{"compound": "Si₄AsN₃O₂", "space_group": "#1", "method": "SevenNet-0 (machine-learned potential)", "elastic Debye temperature θD [K]": 507.0}
{"compound": "Li2TlCl3", "system": "(010) film, about 8 Å thick (on the ordered crystal's own axes), with In for the outermost Tl", "method": "TASK", "IP [eV]": 6.61}
{"compound": "Ti₄C₃O", "space_group": "#65", "system": "neutral vacancy on the Ti sublattice (next to 4 C and 2 O), 32-atom host supercell", "method": "r2SCAN+D3(BJ)-ATM", "electronic DOS in a window of about ±0.4 eV centered on the Fermi energy [states/eV per atom]": 0.253}
{"compound": "Zr₃TaN₂", "space_group": "#63", "method": "hybrid DFT (HSE06)", "remark": "doubtful: it includes the strain energy of another functional's geometry", "ΔEf [eV atom⁻¹]": -1.23}
{"compound": "RuNiCuAl₂(110) surface", "space_group": "#107", "system": "slab thickness = 8.4 Å", "method": "HISS", "E_vac − EF [eV]": 4.94}
{"compound": "Li₂MgCdBi₂", "space_group": "#115", "system": "neutral interstitial Li, 24 atoms per supercell, pure elements as reference", "method": "hybrid DFT (HSE06)", "remark": "doubtful: it includes the strain energy of another functional's geometry", "defect formation enthalpy ΔHf [eV]": 0.24}
{"compound": "GeSiCSn", "space_group": "#24", "system": "B replacing C, 1-in-8 replacement", "method": "DFT-PBEsol", "remark": "doubtful", "substitutional energy [eV]": -0.31}
{"compound": "CsLiCdO2", "space_group": "C2/m", "method": "hybrid DFT (HSE06)", "mean bond length at the Cs site for 15-fold coordination [Å]": 3.381}
{"compound": "Ti6ZnAs2", "space_group": "P-62m", "system": "(10-10) surface, 17.8 Å film", "method": "hybrid DFT (HSE06)", "calculated E_gap [eV]": 0.00}
{"compound": "γ-molybdenum monocarbide", "system": "Pt replacing Mo, 1-in-18 replacement", "method": "hybrid DFT (HSE06)", "electronic DOS in a window of about ±0.4 eV centered on the Fermi energy [states/eV per atom]": 0.189}
{"compound": "MoRu2Si", "space_group": "P4/mmm", "system": "neutral Mo vacancy, 32-atom cell", "method": "vdW-DF3-opt1", "electronic DOS in a window of about ±0.4 eV centered on the Fermi energy [states/eV per atom]": 0.632}
{"compound": "Ag₉Zn₂Al", "space_group": "#123", "system": "neutral Zn antisite on the Ag site (site 2 of 4), 24-atom host supercell", "method": "r2SCAN+D3(BJ)-ATM", "electronic DOS in a window of about ±0.4 eV centered on the Fermi energy [states/eV per atom]": 0.296}
{"compound": "In₇PAs₄Sb₂", "space_group": "#160", "system": "neutral vacancy on the In sublattice (site 3 of 7), 42 atoms per supercell, pure elements as reference", "method": "BEEF-vdW", "remark": "doubtful: it includes the strain energy of another functional's geometry", "defect formation enthalpy ΔHf [eV]": 0.70}
{"compound": "IrNi₃Pd₂", "space_group": "#38", "method": "MS-PBEl", "electronic DOS in a window of about ±0.4 eV centered on the Fermi energy [states/eV per atom]": 1.054, "DOS spin polarization near EF [%]": -29.52, "maximum site-projected spin moment [Bohr magnetons]": 1.075}
{"compound": "SrLaFeSnO₆", "space_group": "#7", "system": "Mn replacing Fe, 1-in-4 replacement", "method": "DFT-PBEsol", "remark": "not the ground state", "net spin magnetization integrated over the cell [Bohr magnetons]": 17, "maximum site-projected spin moment [Bohr magnetons]": 3.724}
{"compound": "Zr₂MoSi₆(001) surface", "space_group": "#21", "system": "slab thickness = 20.0 Å", "method": "DFT (LDA)", "calculated E_gap [eV]": 0.00}